Simulation summary

compound	space group	system	theory	remark	result
Cs2Mo2O7	P-1	(001) surface	r2SCAN meta-GGA	-	surface energy σ 0.14 J m⁻²
N6 Sn1 Sr7	Pbcn	-	r2SCAN meta-GGA	-	incompressibility 63 GPa
Ca16 Hf15 O48 Te1	P1	-	PBE0	-	theoretical band gap 4.89 eV
Ba7Ge2S6	Imm2	-	r2SCANh	-	volume 33.2 A^3/atom
Al4 B4 Ba1 O14 Pb1	P-1	-	r2SCAN meta-GGA	-	theoretical band gap 4.35 eV
InAl7Sb8	Pmn21	-	r2SCAN+rVV10	-	D_calc 4.45 g cm⁻³; energy relative to competing phases 4 meV/atom; cohesive energy 3.43 eV atom⁻¹
Ba1 In2 Se2	R-3m	-	r2SCAN+rVV10	-	D_calc 5.60 g cm⁻³; energy relative to competing phases 74 meV/atom; cohesive energy 3.74 eV atom⁻¹
Cd4OTe3	I-42m	-	r2SCAN+rVV10	-	ΔH_f -0.62 eV atom⁻¹
Ga2 Hg1 O4	Pnma	-	r2SCAN meta-GGA	-	volume 11.9 A^3/atom
Dy3 Ga3 O12 Sc2	I4_1/acd	-	r2SCAN meta-GGA	-	volume 12.1 A^3/atom
Er6 Pd2 Ru1	P-62m	(11-21) facet	r2SCAN meta-GGA	-	surface energy σ 1.11 J m⁻²
Er1 Te2 Tl1	R-3m	-	HSE06 hybrid DFT	4f levels left out	theoretical band gap 0.96 eV
Pd7 Sc1	I4/mmm	-	r2SCAN meta-GGA	-	D_calc 10.72 g cm⁻³; energy relative to competing phases 8 meV/atom; cohesive energy 4.55 eV atom⁻¹; DOS at the Fermi level 1.11 per eV per atom
Ge1 Pa2 Se1	I4_1/amd	(001) facet	r2SCAN+rVV10	-	surface energy σ 1.26 J m⁻²
ordered In0.5Ga0.5O	R-3m	-	r2SCAN meta-GGA	-	surface energy of the most stable facet and termination 0.42 J m⁻²; work function ϕ of the energetically favoured termination of the easiest-to-form crystal face 3.03 eV
Na26 Nb7 O32 Sc1	P1	-	r2SCAN meta-GGA	-	shear modulus G 38 GPa; Young's modulus of elasticity 97 GPa
Be1 Na2 Se4 Si1	Pc	(010) facet	r2SCAN meta-GGA	-	surface energy σ 0.21 J m⁻²
CsTa6Si6N15	P-62m	-	r2SCAN meta-GGA	the magnetic order is undecided	maximum atomic magnetic moment μ_max 0.05 Bohr magnetons; μ_0M 0.03 T; abs((N_↑ − N_↓)/(N_↑ + N_↓)) at E_F 66 %
C1 Lu1 Sc1	R3	dilute O dopant	r2SCAN meta-GGA	-	ΔH_sol(O on C site) -7.25 eV; heat of solution of oxygen on the carbon sublattice at the solubility limit -0.40 eV; ΔV per O-for-C substitution -6.6 Å³
Ca1 Hf2 Mg1 N4	P2/c	-	r2SCAN meta-GGA	-	theoretical minimum direct band gap 0.75 eV
Bi2 Ge2 O7	I-42d	point defect Ca_Bi	r2SCAN, against HSE06's band edges	-	acceptor energy level E_A measured from the top of the valence band 0.72 eV; energy separation between the deepest defect level and the nearest band edge 0.72 eV
Ge2 Nb3	P4/mbm	-	r2SCAN meta-GGA	-	volume 16.7 A^3/atom
CoRu3Si4	Im-3m	-	r2SCAN meta-GGA	-	net magnetization 0.12 Bohr magnetons per atom
Rb3 Ta1 Te4	Pnma	-	r2SCAN+rVV10	-	ΔH_f -0.98 eV atom⁻¹
K1 Nb1 O6 Te1	P4_1	-	r2SCAN meta-GGA	-	D_calc 4.32 g cm⁻³; energy relative to competing phases -62 meV/atom; cohesive energy 4.99 eV atom⁻¹
gamma′-tetranickel nitride	-	(100) facet	r2SCAN meta-GGA	on the Ni side of (100), with the saddle 0.77 eV below the gas	r2SCAN H2(g) dissociative chemisorption barrier 0 eV
CaCo3As8O16	P2/m	-	r2SCAN+U	-	volume 14.9 A^3/atom
LaTh3CN3	Pm-3m	-	HSEsol	-	theoretical band gap 0.00 eV
N1 Sb2 Zr2	P-3m1	-	r2SCAN meta-GGA	-	net magnetization 0.00 Bohr magnetons per atom
Hf1 N2 Zn1	Pm	-	r2SCAN meta-GGA	-	incompressibility 184 GPa
S38 Ta6 V13 W1	P-3	-	r2SCAN meta-GGA	-	ΔH_f -1.11 eV atom⁻¹
CH3NH3TlGe2Cl6	P1	-	an optimally tuned hybrid with spin-orbit coupling	-	theoretical band gap 4.42 eV